Calculated properties

According to TASK, an O vacancy with 2 N in place of 2 O beside it near the interface of amorphous Al2O3 on bixbyite In2O3(001) (0.1 Å into the amorphous Al2O3 from interface 1) (remark: one site in one model; includes a wider rearrangement of the stack; the same calculation in HSE06 missed its lab check) has a thermodynamic charge transition level ε(+3/+2) above the valence-band maximum of bixbyite In2O3 of 0.43 eV and a thermodynamic charge transition level ε(+2/0) above the valence-band maximum of bixbyite In2O3 of 0.89 eV.